Q: What does RPBE + transition-state theory with r2SCAN vibrations give for TiSi2 (titanium disilicide) (#63) (ideal stoichiometry) (remark: the same calculation in r2SCAN missed its lab check on diffusion in compounds; leaves out a mechanism that could be faster; a lower path may exist)?
A: The Ea of the formula-unit net-transport diffusivity (not tracer) at 300 °C, ∥ c is 3.80 eV, the log10 of the mass-transport (not tracer) diffusion coefficient of whole formula units in cm²/s at 100 °C along the c axis is -50.1, the log10 of the mass-transport (not tracer) diffusion coefficient of whole formula units in cm²/s at 300 °C along the c axis is -32.2 and the log10 of the mass-transport (not tracer) diffusion coefficient of whole formula units in cm²/s at 400 °C along the c axis is -27.2.

Q: What does rev-vdW-DF2 give for PF2 adsorbed on Ni-terminated δ-Ni2Si(100) (axes b < a < c) (remark: this method missed its lab check)?
A: The reaction energy to form it from the gases HF, PH3 and H2 is -2.29 eV.